Calculated properties

* gas-phase reaction SnCl2(NCMe) → SnCl2 + MeCN, NCMe: acetonitrile: a collision-limit estimate on ωB97M(2)//PBE0-D3(BJ) (remark: not checked against measurements) upper bound on log10(k∞/s⁻¹) at 200 °C 10.5, upper bound on log10(k∞/s⁻¹) at 300 °C 11.6, upper bound on log10(k∞/s⁻¹) at 400 °C 12.4
* the gas-phase reaction Ti(nPr)Cl3 → TiCl3 + nPr: a collision-limit estimate on ωB97M-V//PBE0-D3(BJ) (remark: not checked against measurements; unsure, as CCSD(T) disagrees) upper bound on log10(k∞/s⁻¹) at 200 °C -2.2, upper bound on log10(k∞/s⁻¹) at 300 °C 1.6, upper bound on log10(k∞/s⁻¹) at 400 °C 4.3
* gas-phase reaction SnF4(NCMe) → SnF4 + MeCN, NCMe: acetonitrile: a collision-limit estimate on r²SCAN-D4//PBE0-D3(BJ) (remark: not checked against measurements) upper bound on log10(k∞/s⁻¹) at 200 °C 8.5, upper bound on log10(k∞/s⁻¹) at 300 °C 10.0, upper bound on log10(k∞/s⁻¹) at 400 °C 11.0
* gas-phase reaction Cr(vtms)(CO)5 → Cr(CO)5 + SiMe3(vinyl), vtms: vinyltrimethylsilane: a collision-limit estimate on CCSD(T)//PBE0-D3(BJ) (remark: not checked against measurements; the program warned about an electronic state) upper bound on log10(k∞/s⁻¹) at 200 °C 5.4, upper bound on log10(k∞/s⁻¹) at 300 °C 7.9, upper bound on log10(k∞/s⁻¹) at 400 °C 9.7
* gas-phase reaction Co(SiH3)(CO)4 → Co(CO)4 + SiH3: a collision-limit estimate on PBE0-D3(BJ) (remark: not checked against measurements) upper bound on log10(k∞/s⁻¹) at 200 °C -5.7, upper bound on log10(k∞/s⁻¹) at 300 °C -1.4, upper bound on log10(k∞/s⁻¹) at 400 °C 1.7
* gas-phase reaction IrBr → Ir + Br: a collision-limit estimate on CCSD(T)//PBE0-D3(BJ) (remark: not checked against measurements; spin-orbit coupling is treated only roughly) upper bound on log10(k∞/s⁻¹) at 200 °C -15.4, upper bound on log10(k∞/s⁻¹) at 300 °C -10.1, upper bound on log10(k∞/s⁻¹) at 400 °C -6.4
* gas-phase reaction Ti(C5Me5)(OiPr)3 → Ti(C5Me5)(OiPr)2 + OiPr: a collision-limit estimate on PBE0-D3(BJ) (remark: not checked against measurements) upper bound on log10(k∞/s⁻¹) at 200 °C -18.1, upper bound on log10(k∞/s⁻¹) at 300 °C -11.2, upper bound on log10(k∞/s⁻¹) at 400 °C -6.4
* gas-phase reaction BF3 → BF2 + F: a collision-limit estimate on ωB97M-V//PBE0-D3(BJ) (remark: not checked against measurements) upper bound on log10(k∞/s⁻¹) at 200 °C -60.8, upper bound on log10(k∞/s⁻¹) at 300 °C -47.0, upper bound on log10(k∞/s⁻¹) at 400 °C -37.4
* gas-phase reaction SiCl3(NHtBu) → SiCl3 + NHtBu: a collision-limit estimate on ωB97M-V//PBE0-D3(BJ) (remark: not checked against measurements) upper bound on log10(k∞/s⁻¹) at 200 °C -28.8, upper bound on log10(k∞/s⁻¹) at 300 °C -20.3, upper bound on log10(k∞/s⁻¹) at 400 °C -14.3
* gas-phase reaction PbEt3 → PbEt2 + Et: a collision-limit estimate on PBE0-D3(BJ) (remark: not checked against measurements) upper bound on log10(k∞/s⁻¹) at 200 °C 9.3, upper bound on log10(k∞/s⁻¹) at 300 °C 11.0, upper bound on log10(k∞/s⁻¹) at 400 °C 12.3
* gas-phase reaction Nb(NtBu)(OEt)3 → Nb(NtBu)(OEt)2 + OEt: a collision-limit estimate on ωB97M(2)//PBE0-D3(BJ) (remark: not checked against measurements) upper bound on log10(k∞/s⁻¹) at 200 °C -28.5, upper bound on log10(k∞/s⁻¹) at 300 °C -19.9, upper bound on log10(k∞/s⁻¹) at 400 °C -13.8
* gas-phase reaction HfCpCl3 → HfCl3 + Cp: a collision-limit estimate on ωB97M-V//PBE0-D3(BJ) (remark: not checked against measurements) upper bound on log10(k∞/s⁻¹) at 200 °C -27.3, upper bound on log10(k∞/s⁻¹) at 300 °C -19.0, upper bound on log10(k∞/s⁻¹) at 400 °C -13.1
* gas-phase reaction TiCl → Ti + Cl: a collision-limit estimate on CCSD(T)//PBE0-D3(BJ) (remark: not checked against measurements; a ground state's spin is unsure) upper bound on log10(k∞/s⁻¹) at 200 °C -30.1, upper bound on log10(k∞/s⁻¹) at 300 °C -22.3, upper bound on log10(k∞/s⁻¹) at 400 °C -16.8
* gas-phase reaction SiMe3(CH2Ph) → SiMe3 + CH2Ph: a collision-limit estimate on CCSD(T)//PBE0-D3(BJ) (remark: not checked against measurements) upper bound on log10(k∞/s⁻¹) at 200 °C -17.4, upper bound on log10(k∞/s⁻¹) at 300 °C -10.9, upper bound on log10(k∞/s⁻¹) at 400 °C -6.4
* gas-phase reaction GaMe2(iPr-amd) → GaMe2 + iPr-amd, iPr-amd: N,N'-diisopropylacetamidinato: a collision-limit estimate on r²SCAN-D4//PBE0-D3(BJ) (remark: not checked against measurements) upper bound on log10(k∞/s⁻¹) at 200 °C -23.2, upper bound on log10(k∞/s⁻¹) at 300 °C -15.6, upper bound on log10(k∞/s⁻¹) at 400 °C -10.3
* gas-phase reaction InH3(CO) → InH3 + CO: a collision-limit estimate on ωB97M-V//PBE0-D3(BJ) (remark: not checked against measurements; at the collision or kT/h limit) upper bound on log10(k∞/s⁻¹) at 200 °C 13.0, upper bound on log10(k∞/s⁻¹) at 300 °C 13.1